Simulation summary

| Compound | Space group | Case | Method | Remark | Result |
|---|---|---|---|---|---|
| ScNiAs | F-43m | temperature: 300 | Boltzmann equation in PET-MAD, on a structure that the potential relaxed and DFT didn't | - | mean phonon thermal conductivity κph at 300 K from the Peierls-Boltzmann equation with a learned interatomic potential 10.25 W/mK; highest principal lattice thermal conductivity at 300 K from the Peierls–Boltzmann equation with a machine-learned force field 10.25 W/mK; lattice thermal conductivity along the least conductive direction at 300 K (BTE, machine-learned potential) 10.25 W/mK; κL,max/κL,min at 300 K (MLIP, BTE) 1.00; MLIP-BTE average κ_lat at 300 K with no isotope scattering 10.50 W/mK; avg. phonon linewidth/frequency (300 K, BTE, ML potential) 0.77 % |
| OsPt2Sb2As2Te2 | Pca21 | temperature: 300 | Boltzmann equation in PET-MAD, on a structure that the potential relaxed and DFT didn't | without scattering by electrons | mean phonon thermal conductivity κph at 300 K from the Peierls-Boltzmann equation with a learned interatomic potential 10.65 W/mK; highest principal lattice thermal conductivity at 300 K from the Peierls–Boltzmann equation with a machine-learned force field 11.76 W/mK; lattice thermal conductivity along the least conductive direction at 300 K (BTE, machine-learned potential) 8.51 W/mK; κL,max/κL,min at 300 K (MLIP, BTE) 1.38; MLIP-BTE average κ_lat at 300 K with no isotope scattering 10.78 W/mK; lattice thermal conductivity κa at 300 K (Boltzmann transport, ML potential) 11.68 W/mK |
| Ti3WC4 | P63/mmc | temperature: 300 | Boltzmann equation in PET-MAD, on a structure that the potential relaxed and DFT didn't | without scattering by electrons; metallic, and in good metals electrons carry most of the heat; the lattice part leaves out scattering by electrons, so may be too high | mean phonon thermal conductivity κph at 300 K from the Peierls-Boltzmann equation with a learned interatomic potential 21.73 W/mK; MLIP-BTE average κ_lat at 300 K with no isotope scattering 23.99 W/mK |